r²SCAN predicts that La₂Ti₂O₇ in P2₁ (remark: signs depend on the cell's orientation) has an electro-optical coefficient r22 of -21.0 pm/V, an electro-optical coefficient r61 of -14.7 pm/V, an electro-optical coefficient r12 of -6.02 pm/V, an electro-optical coefficient r32 of -2.08 pm/V, an electro-optical coefficient r52 of -0.66 pm/V and an electro-optical coefficient r63 of -0.62 pm/V.

r²SCAN predicts that CdZn₃S₄ in P4̄3m (remark: signs depend on the cell's orientation) has an electro-optical coefficient r41 of -2.18 pm/V.

r²SCAN gives Ag₃PS₄ in P4̄3n (remark: signs depend on the cell's orientation) an electro-optical coefficient r41 of -3.63 pm/V.

r²SCAN gives KNO₂ in Cm (remark: signs depend on the cell's orientation) an electro-optical coefficient r42 of 1.67 pm/V, an electro-optical coefficient r21 of -1.64 pm/V, an electro-optical coefficient r62 of 1.22 pm/V, an electro-optical coefficient r11 of -0.73 pm/V, an electro-optical coefficient r13 of 0.71 pm/V and an electro-optical coefficient r23 of -0.70 pm/V.

r²SCAN predicts that Cu₂GaAlS₄ in I4̄2m (remark: signs depend on the cell's orientation) has an electro-optical coefficient r41 of 0.64 pm/V and an electro-optical coefficient r63 of -0.16 pm/V.

r2SCAN and r2SCAN+rVV10 predicts that Ba2AlSbSe5 in Cmc21 (remark: signs depend on the cell's orientation) has an electro-optical coefficient r51 of -63.2 pm/V, an electro-optical coefficient r23 of -3.46 pm/V, an electro-optical coefficient r33 of -2.10 pm/V, an electro-optical coefficient r13 of -1.54 pm/V and an electro-optical coefficient r42 of -0.06 pm/V.

r²SCAN gives SrLa₂F₈ in Cm (remark: signs depend on the cell's orientation) an electro-optical coefficient r62 of 0.11 pm/V, an electro-optical coefficient r51 of 0.09 pm/V, an electro-optical coefficient r23 of 0.07 pm/V and an electro-optical coefficient r31 of -0.03 pm/V.

r²SCAN gives Ga2GeSe in I-42d (remark: signs depend on the cell's orientation) an electro-optical coefficient r63 of 4.51 pm/V and an electro-optical coefficient r41 of 3.99 pm/V.